First-principles data

Within TASK, a near-interface V_O–H defect in the o-Hf₀.₅Zr₀.₅O₂(100)/a-Al₂O₃ stack (0.0 Å into the a-Al₂O₃ from interface 1) (remark: one site in one model; shallow levels aren't counted; the passivant doesn't stay bonded at the defect; its depth differs with its charge) is found to have a stable charge state with the Fermi level at the VBM of orthorhombic Hf₀.₅Zr₀.₅O₂ of 3 e and a favoured charge state with the Fermi level at the conduction band edge of orthorhombic Hf₀.₅Zr₀.₅O₂ of -1 e.
a near-interface V_O–H defect in the o-Hf₀.₅Zr₀.₅O₂(100)/a-SiO₂ stack (5.7 Å into the a-SiO₂ from interface 1) was studied in HSE06 (remark: one site in one model; shallow levels aren't counted; the passivant doesn't stay bonded at the defect; includes a wider rearrangement of the stack), where its stable charge state with the Fermi level at the VBM of orthorhombic Hf₀.₅Zr₀.₅O₂ equals 3 e and its favoured charge state with the Fermi level at the conduction band edge of orthorhombic Hf₀.₅Zr₀.₅O₂ equals -1 e.